With OFR2, we obtain for tetragonal Mo₂Au (I4/mmm, #139) a mean density of states in a window of roughly ±0.2 eV centred on EF of 0.738 states/eV per atom and a Fermi-surface average of vF of 5.237 10⁵ m/s. Calculations on trigonal BaTiRuO₆ (P3̄1m, #162) with PBEsol yield a mean density of states in a window of roughly ±0.4 eV centred on EF of 0.773 states/eV per atom and a relative energy vs. P312 ordering of 51.44 meV per atom. With r2SCAN+D3(BJ), we obtain for Ta2PdS6 (C2/m) a shortest center-to-vertex distance in the S coordination polyhedron of 2.330 Å and a largest S–ligand distance in the first coordination shell of 2.602 Å. With PET-OMat-S (machine-learned potential), we obtain for HfTiMo2Si4 (Pmm2) a mean atomic volume of 15.6 Å³ per atom. With DD-PBE0, we obtain for tetragonal Hg₂Zn₅S₇ (I4̄m2, #119) ((001) biaxial strain, ε = -2%) a calculated energy band gap of 1.73 eV. Calculations on rhombohedral RbN₃ (R3̄m, #166) with HSE06 yield a calculated energy band gap of 5.21 eV. With PBEsol+D3(BJ), we obtain for C22H15I2O6P (P1) (remark: doubtful) a me* of 4.66 mₑ. With HSE06, we obtain for monoclinic TaV₃Co₄Ge₄ (Pm, #6) a mean atomic volume of 12.7 Å³ per atom. With HSE06, we obtain for tetragonal Ta₈Ru₃Zn (P4/mmm, #123) a compression modulus of 237 GPa. Calculations on rhombohedral TiBi₂ScO₆ (R3, #146) with PBEsol yield a crystallographic density Dx of 7.959 g/cm³, an average nearest-neighbour interatomic distance of 2.074 Å, a cell parameter a of 5.742 Å, a cell length c of 13.30 Å and a mean bond length between the Sc site and its 6 nearest neighbours of 2.107 Å. With revM06, we obtain for trigonal MgCd₃Zn₂S₆ (P3m1, #156) a calculated minimum vertical band gap of 3.929 eV. Calculations on orthorhombic V₃BC₃ (Imm2, #44) with r2SCAN+SOC (remark: doubtful: it includes the strain energy of another functional's geometry) yield a formation energy of -0.06 eV/atom. Calculations on orthorhombic Al₂O₃ (Pna2₁, #33) with AM05 yield a calculated energy band gap of 5.06 eV. Measurements on Al2O3 (α, R-3c) find a band gap of 8.7 eV (single crystal). Calculations on a two-dimensional crystal of WSnSeS₃ with PBEsol (remark: doubtful) yield an electron work function of 5.39 eV. Calculations on cubic InTi₄NiSe₈ (F4̄3m, #216) (fixed InCr₄NiSe₈ cell) with HSE06 yield a largest on-site spin moment of 0.525 μB. Calculations on orthorhombic MgSc₂SnN₄ (Pmm2, #25) with r2SCAN0 yield a mean atomic volume of 13.1 Å³ per atom. With HSEsol, we obtain for V2NbCo3 (P4/mmm) (remark: doubtful: it relaxed to a cell whose proportions differ from the given one's by over 8%) a transverse sound velocity vt of the polycrystalline aggregate of 3.613 km/s and a ΘD (elastic) of 513.3 K. With PBEsol, we obtain for V3Fe2 (P4/mmm) a mean density of states in a window of roughly ±0.2 eV centred on EF of 1.220 states/eV per atom and a largest on-site spin moment of 0.956 μB. With r²SCAN, we obtain for In3Ga3NP4As (P1) (-1.5% biaxial strain in the (010) plane) a mean atomic volume of 21.0 Å³ per atom. Calculations on hexagonal Ti₂Se₃Te (P6̄m2, #187) with LDA yield a mean density of states in a window of roughly ±0.4 eV centred on EF of 0.674 states/eV per atom. With r2SCAN+rVV10, we obtain for FeZn13 (C2/m) (+2.4% biaxial strain in the (001) plane) a mean density of states in a window of roughly ±0.4 eV centred on EF of 0.273 states/eV per atom. Calculations on Mg5Zn3S8 (Pm) with PET-OMAD-S (machine-learned potential) yield a mean atomic volume of 21.3 Å³ per atom. Calculations on Cr3C2 (P4/mbm) (+1.5% biaxial strain in the (110) plane) with LDA yield a mean density of states in a window of roughly ±0.2 eV centred on EF of 0.971 states/eV per atom. With LDA, we obtain for ullmannite-type IrBiSe (under uniaxial strain of +0.8% in the [111] direction) a calculated energy band gap of 0.57 eV. With r²SCAN, we obtain for orthorhombic InGa₃N₄ (Pmm2, #25) a Voigt–Reuss–Hill shear modulus of 92.57 GPa, a polycrystalline Young's modulus (Hill) of 237.0 GPa, a Poisson's ratio (Voigt–Reuss–Hill average) of 0.280, a calculated Vickers hardness (empirical relation) of 13.98 GPa and a longitudinal sound velocity vl (polycrystalline) of 6.899 km/s. With OFR2, we obtain for V4Mo3Ru (P4/mmm) a mean density of states in a window of roughly ±0.2 eV centred on EF of 0.607 states/eV per atom. Calculations on rhombohedral Hf₃Te₂Se (R32, #155) with PBEsol yield an elastic stiffness coefficient c44 of 118.5 GPa, a Poisson's ratio (Voigt–Reuss–Hill average) of 0.261, a longitudinal sound velocity vl (polycrystalline) of 4.328 km/s, a transverse sound velocity vt of the polycrystalline aggregate of 2.463 km/s and a ΘD (elastic) of 293.7 K. Calculations on cubic K₂CaPbI₆ (Fm3̄m, #225) with HSE06 yield a formation energy of -1.39 eV/atom. Calculations on monoclinic GaAl₂P₃ (Cc, #9) (under uniaxial strain of +2% in the [100] direction) with HSE06 yield a largest Al–ligand distance in the first coordination shell of 2.388 Å and an average lateral strain of -0.486 %. Calculations on cubic SnZn₃ (Pm3̄m, #221) with PBEsol (remark: doubtful) yield a Fermi-surface average of vF of 13.16 10⁵ m/s. With r²SCAN, we obtain for cubic Cu₆SnO₈ (Fm3̄m, #225) a mean atomic volume of 12.8 Å³ per atom. Calculations on tetragonal Cr₄Ru (I4/m, #87) ((100) biaxial strain, ε = -1%) with PBEsol yield a mean density of states in a window of roughly ±0.2 eV centred on EF of 1.133 states/eV per atom, a total energy per atom referenced to zero strain of 3.433 meV per atom and a mean in-plane stress σ∥ (positive = tensile) of -4.762 GPa.